Computed values

DFT-PBE run on Al2CS (R3m), +2% uniaxial strain along [11-20] finished: lowest optical phonon at the zone centre (negative if imaginary) = 146.8 cm⁻¹
DFT-PBEsol run on Zn₅S₃Se₂ (R3m), sheared by +3% between the [0001] and [11̄00] axes finished: calculated band gap = 1.49 eV
DFT-PBE run on CaHoPd2 (Fm-3m), -1.5% biaxial strain in the (001) plane (remark: not the ground state) finished: magnetic moment = 0.90 μB per atom
MACE-MPA-0+D3(BJ) (machine-learned potential) run on ScGa₂AlO₆ (R3) finished: shear modulus (Hill average) = 92.05 GPa, Young's modulus (Hill average) = 239.3 GPa, elastic constant C11 = 360.3 GPa, elastic constant C12 = 165.6 GPa, elastic constant C13 = 117.7 GPa, elastic constant C33 = 291.2 GPa
PET-OMat-S (machine-learned potential) run on WMoCo6 (P-6m2) finished: bulk modulus = 242 GPa
HSE06+D3(BJ) run on In2Ga2SeSTe2, sheet finished: calculated band gap = 2.31 eV
DFT-PBE run on Cs₂O (R3̄m), -3% uniaxial deformation along [11̄00] (remark: doubtful) finished: static dielectric constant = 12.0
DFT-PBEsol run on CdZnHg2Te4 (P-42m), +1% uniaxial strain along [001] finished: lowest optical phonon at the zone centre (negative if imaginary) = 18.54 cm⁻¹
MEAM (force field) run on α-Ti (P6₃/mmc), (0001) in-plane biaxial strain of +0.5% finished: lowest optical phonon at the zone centre (negative if imaginary) = 134.7 cm⁻¹
GW (G0W0@PBE) run on cubic perovskite CsHgF₃, (001) in-plane biaxial strain of +2% finished: calculated band gap = 2.13 eV
DFT (LDA) run on SnSSe, free-standing 2D crystal, lattice fixed to that of WSSe finished: density of states within about 0.2 eV of the Fermi level = 0.546 states/eV per atom
DFT-PBE run on beta-LiAl (Fd-3m) (remark: without LO-TO splitting) finished: highest zone-center phonon = 360 cm⁻¹